Simulation summary

Within HSE06, OSe4Zn5 (No. 119) is found to have a calculated smallest direct band-gap energy Eg,dir of 2.02 eV.

AlCo2Ga (No. 123) was studied in r²SCAN, where its calculated band gap Eg equals 0.00 eV.

STe3Zn4 (No. 215) was studied in r2SCAN+rVV10, where its bulk modulus equals 57 GPa.

Within r2SCAN+rVV10, an AgSc2Tl(111) slab (No. 225) is found to have a surface energy σ of 1.41 J/m².

Ge6N11Y3 (No. 100) was studied in an independent-particle absorption spectrum (r2SCAN, shifted to HSE06's gap), where its calculated energy of the absorption threshold above the fundamental gap equals 0.28 eV, its Δn(589 nm) equals 0.016 and its refractive index at 589 nm equals 2.30.

a Cl2I2Ta(011) slab (No. 71) was studied in r2SCAN+rVV10, where its ionisation energy equals 6.11 eV.

Within r2SCANh, aluminum tantalate (No. 60) is found to have a net spin moment of 0.00 μB per atom.

In2O6SnZn (No. 146) was studied in r²SCAN, where its ε_elec from r2SCAN equals 4.36.